DFT results

crystal & space group & system & functional & remark & mean distance from Mg to 4 C neighbours (for the defect's Mg) [Å] \\
\hline
4H-SiC & P6₃mc & (Ga_Si–Mg_Si) defect complex, 4H host, defect with charge -1 and Cs point-group symmetry & HSE06 at r²SCAN's lattice & the ground state's spin is unsure & 2.104 \\